DFT results

With LC-ωPBE, we obtain for rhombohedral Al4C3 (R-3m) (+2.4% shear strain between [1-100] and [11-20]) a calculated smallest direct gap of 7.972 eV.

Calculations on HfTiW2C3 (Cm) with PBEsol yield a volume of 11.8 Å^3/atom.

With PBEsol, we obtain for CaLa2O6Pb (R-3) an effective mass of electrons of 0.64 m_0.

With BLYP, we obtain for Rh7Ag (Fm-3m) a volume of 15.3 Å^3/atom.

Calculations on Hf2Ni2Si6TaW (Cm) with MS0 (remark: doubtful: the average over energy may be far from the value at the Fermi level itself, and can even change the other way) yield a density of states within about 0.4 eV of the Fermi energy of 0.442 states/eV per atom.

With r²SCAN+SOC, we obtain for Sr3CdO4 (Pm-3m) a volume of 16.2 Å^3/atom.

Calculations on Ga2Rh (P4/mmm) with RPA@PBEsol (remark: doubtful: it includes the strain energy of another functional's geometry) yield a heat of formation of -0.46 eV/atom.

With rev-vdW-DF2, we obtain for S6TiVZr (P3m1) a volume of 19.3 Å^3/atom.

With PBEsol, we obtain for Al2B3In3P8 (P222) a hole effective mass (harmonic mean over directions) of 0.241 m_0.

Calculations on GeMn5 (R32) with WC (remark: not the ground state) yield a density of states within about 0.2 eV of the Fermi energy of 1.428 states/eV per atom, a spin polarization around the Fermi energy of 17.95 % and a maximum atom-resolved spin moment of 0.676 μB.

With r2SCAN, we obtain for AuCuSn (I4/mmm) (+2% biaxial strain parallel to (001)) a strain perpendicular to the (001) plane of -2.092 %.

With PBEsol, we obtain for a sheet of ZrSiTe (+2% uniaxial strain along a shortest lattice vector) (remark: without LO-TO splitting) a highest phonon wavenumber at q = 0 (without LO–TO splitting) of 336 cm⁻¹.

Calculations on Ag16CoRu (C2/m) with PBEsol (remark: doubtful) yield a net magnetic moment μ of 0.06 Bohr magnetons per atom.

With PBEsol, we obtain for silica (SiO2) (P1) a static dielectric constant ε_0 of 3.4. When SiO2 (phase not stated) is measured, the static permittivity is 3.9.

With GAM, we obtain for ordered Ga0.25Al0.75P (Pmm2) (biaxially strained by +1.5% in the (100) plane, cell otherwise fixed) an elastic strain energy of 5.507 meV atom⁻¹ and a mean in-plane stress (negative in compression) of 2.915 GPa.

With SevenNet-0 (machine-learned potential), we obtain for Ba2Fe3O5 (Immm) (remark: without LO-TO splitting) a highest phonon wavenumber at q = 0 (without LO–TO splitting) of 423 cm⁻¹.

With PBEsol, we obtain for Al5ScTi4 (P4/mmm) a calculated density of 3.776 g/cm3, an average nearest-neighbor distance ⟨d_NN⟩ of 2.823 Å, a lattice constant a of 2.834 Å, a unit-cell edge length c of 20.33 Å and an average Al-site bond length (12 nearest neighbors) of 2.848 Å.

With HSE06+D3(BJ), we obtain for SbAs5S3Se6 (Cm) (-3% uniaxial strain along [100]) a calculated bandgap energy of 0.90 eV.

With HSE06, we obtain for Co2Cu2Ni (P-1) (61% unlike-species pairs, P-1 ordering) (remark: doubtful: it includes the strain energy of another functional's geometry) a heat of formation of 0.04 eV/atom.

Calculations on Ba2IrNbO6 (Fm-3m) with PBEsol yield an incompressibility of 192 GPa.

Calculations on SnGe2SeTe2 (Cm) (+0.75% uniaxial strain along [010]) with PBEsol yield a volume of 26.5 Å^3/atom.

Calculations on Pd4Ag2Hg (Immm) with HSE06 yield a calculated bandgap energy of 0.00 eV.

With HSE06, we obtain for Cd5HgS4Te2 (P3m1) a calculated smallest direct gap of 0.494 eV and a hole effective mass (harmonic mean over directions) of 0.245 m_0.

Calculations on CSi4Sn3 (Pmm2) (+2% biaxial strain parallel to (001)) with GFN1-xTB (tight binding) yield an elastic strain energy of 5.281 meV atom⁻¹ and a mean in-plane stress (negative in compression) of 2.052 GPa.